Simulation summary

Task: estimate the DFT (r2SCAN) result for a neutral Al-on-Mg antisite in MgZr2Al [P4/mmm] (36-atom cell, from the pure elements).
Answer: formation enthalpy -0.69 eV

Q: What does DFT (PBEsol) give for the (0 0 1) Ag$_{8}$In surface [I4/mmm] (4.1-Å-thick slab)?
A: The specific surface energy is 1.07 J/m^2.

Task: estimate the hybrid DFT (HSE06) result for the (1 0 0) Pd$_{8}$SnAs$_{2}$ surface [P$\bar{1}$] (8.9-Å-thick slab).
Answer: vacuum work function 4.84 eV

Task: estimate the SevenNet-0 (machine-learned potential) result for CaMg2Cu4 [I4/mcm] (remark: without LO-TO splitting).
Answer: highest-frequency Γ mode without LO–TO splitting 275 cm-1

Q: What does optB88-vdW give for an iron-for-silicon substitution in monoclinic dibarium magnesium disilicate (1 in every 8 substituted)?
A: The cell spin magnetic moment is 4 μ_B and the maximum atom-resolved spin moment is 2.928 μ_B.

Task: estimate the r2SCAN+D3(BJ) result for ordered W$_{0.25}$Mo$_{0.75}$S$_{0.5}$Te$_{1.5}$ [Pm].
Answer: cell parameter a 6.198 Å, length of lattice vector b 3.394 Å and cell parameter along the c axis 13.61 Å

Q: What does r2SCAN+rVV10 give for a neutral interstitial hydrogen atom in Co$_{6}$ZrSi$_{4}$ [P$\bar{6}$m2] (supercell of 33 atoms)?
A: The D(E) averaged from about 0.4 eV below to about 0.4 eV above E$_{F}$ is 0.584 states/eV per atom.

Q: What does DFT (r2SCAN) give for Ba$_{2}$Zn$_{2}$PAsO [Cm]?
A: The formation energy is -1.41 eV/atom.

Task: estimate the mBEEF result for the (1 0 0) La$_{3}$Zn$_{2}$Ga surface [Cmmm] (7.8-Å-thick slab) (remark: doubtful: it includes the strain energy of another functional's geometry).
Answer: specific surface energy 0.75 J/m^2

Q: What does HSEsol give for Pd8Al7Ga [Cmmm] (middle pair) (remark: doubtful: it includes the strain energy of another functional's geometry)?
A: The binding energy E$_{b}$ of the defect pair (negative for attraction) is 0.002 eV.

Task: estimate the AM05 result for a platinum-for-molybdenum substitution (site 1 of 2) in MoN (molybdenum mononitride) [P31c] (1 in every 24 substituted) (remark: doubtful: it includes the strain energy of another functional's geometry).
Answer: ΔE$_{sub}$ 4.25 eV

Task: estimate the DFT (r2SCAN) result for W substituting for Ba in cubic BaSnO3 [Pm-3m] (1 in 7) (remark: doubtful: the moment doesn't fit the electron count, so bands are partly filled on this k-mesh).
Answer: cell spin magnetic moment 3.021 μ_B and maximum atom-resolved spin moment 1.560 μ_B

Q: What does PET-OMat-S (machine-learned potential) give for Sr2Ni4Mg3Zn3 [Cmmm]?
A: The formation energy is -0.15 eV/atom.

Task: estimate the MS-B86bl result for the (100) surface of ZrIn3 [I4/mmm] (6.3 Å film).
Answer: vacuum work function 3.97 eV

Q: What does DFT (PBEsol) give for BaCo$_{2}$F$_{6}$ [P$\bar{3}$1m]?
A: The Hill shear modulus is 17.44 GPa, the VRH-averaged elastic modulus E is 48.18 GPa, the C$_{11}$ is 82.44 GPa, the C$_{12}$ is 56.10 GPa, the C$_{13}$ is 59.88 GPa and the C$_{33}$ is 92.56 GPa.

Q: What does DFT (r2SCAN) give for the (1 0 1) Sc$_{3}$Ni$_{2}$Ga surface [P4/mmm] (12.0-Å-thick slab)?
A: The specific surface energy is 1.73 J/m^2.

Q: What does HLE17 give for V$_{2}$OF$_{4}$ [P$\bar{1}$]?
A: The maximum atom-resolved spin moment is 2.124 μ_B.

Q: What does hybrid DFT (HSE06) give for the (1 0 0) ordered ZnS$_{0.4}$Te$_{0.6}$ surface [I$\bar{4}$m2] (8.2-Å-thick slab)?
A: The electron affinity (EA) is 3.29 eV.

Q: What does MACE-MPA-0 (machine-learned potential) give for Pt4Pd3 [Immm] (remark: without LO-TO splitting)?
A: The highest-frequency Γ mode without LO–TO splitting is 189 cm-1.

Task: estimate the DFT (r2SCAN) result for the (0001) Co$_{2}$Ni$_{3}$ surface [R$\bar{3}$m] (10.0-Å-thick slab).
Answer: vacuum work function 4.77 eV

Q: What does DFT (PBEsol) give for the (0 0 1) Nb$_{2}$W$_{8}$Mo surface [C2/m] (6.8-Å-thick slab)?
A: The vacuum work function is 4.00 eV.

Q: What does DFT (r2SCAN) give for a neutral gallium-site vacancy (site 1 of 2) in Y$_{3}$In$_{3}$Ga$_{2}$N$_{8}$ [Pm] (supercell of 32 atoms)?
A: The cell spin magnetic moment is 3 μ_B and the maximum atom-resolved spin moment is 0.678 μ_B.

Q: What does hybrid DFT (HSE06) give for the (1 0 0) Ni$_{2}$PtF$_{8}$ surface [C2/m] (9.2-Å-thick slab) (remark: not the ground state)?
A: The theoretical bandgap is 3.87 eV.

Task: estimate the DFT (LDA) result for the (1 0 0) Ba$_{3}$Al$_{2}$GeSi surface [Imm2] (10.7-Å-thick slab).
Answer: D(E) averaged from about 0.2 eV below to about 0.2 eV above E$_{F}$ 0.903 states/eV per atom

Q: What does DFT (PBEsol) give for Lu substituting for V (site 3 of 3) in V5S8 [C2/m] (1 in 10)?
A: The D(E) averaged from about 0.4 eV below to about 0.4 eV above E$_{F}$ is 0.638 states/eV per atom, the electron spin polarization in an energy window around E$_{F}$ is 22.20 %, the cell spin magnetic moment is 2.163 μ_B and the maximum atom-resolved spin moment is 1.307 μ_B.

Q: What does r2SCAN+rVV10 give for a neutral Ni-on-Ag antisite in CoNi2AgAl4 [P4/mmm] (32-atom cell)?
A: The D(E) averaged from about 0.4 eV below to about 0.4 eV above E$_{F}$ is 0.336 states/eV per atom, the electron spin polarization in an energy window around E$_{F}$ is -11.82 % and the maximum atom-resolved spin moment is 1.145 μ_B.

Task: estimate the hybrid DFT (HSE06) result for a phosphorus-for-arsenic substitution in BaGe$_{2}$As$_{2}$ [P4$_{2}$mc] (12.5% P doping).
Answer: theoretical width of the largest electronic gap close to E$_{F}$ 0.753 eV and theoretical HOMO-LUMO energy gap ΔE$_{HL}$ 0.753 eV

Q: What does revTPSS give for ordered Na$_{2}$AlScTe$_{1.5}$Se$_{2.5}$ [Cm] (remark: doubtful: it includes the strain energy of another functional's geometry)?
A: The excess enthalpy over a mechanical mixture of P2/m Na$_{2}$AlScTe$_{4}$ and P2/m Na$_{2}$AlScSe$_{4}$ is 22.89 meV atom⁻¹.

Task: estimate the hybrid DFT (HSE06) result for the (11$\bar{2}$0) KHBr$_{2}$ surface [P6$_{3}$/mmc] (5.1-Å-thick slab).
Answer: specific surface energy 0.08 J/m^2

Q: What does MS-PBEl give for a neutral Xe interstitial in Mg2TiGa [P4/mmm] (32-atom cell, from the pure elements) (remark: doubtful: it includes the strain energy of another functional's geometry)?
A: The formation enthalpy is 9.28 eV.

Task: estimate the DFT (r2SCAN) result for neutral antisite zirconium on the zinc sublattice in ZrMoZn$_{4}$ [F$\bar{4}$3m] (supercell of 24 atoms).
Answer: mean radial displacement of the defect's first coordination shell (positive outward) 0.105 Å and maximum displacement of a host atom from its unrelaxed position 0.126 Å

Q: What does DFT (r2SCAN) give for Ca$_{3}$Au$_{6}$Si$_{2}$Ge$_{4}$ [Fmm2] (remark: doubtful: it includes the strain energy of another functional's geometry)?
A: The excess enthalpy over a mechanical mixture of I4/mmm CaAu$_{2}$Ge$_{2}$ and I4/mmm CaAu$_{2}$Si$_{2}$ is -2.234 meV atom⁻¹.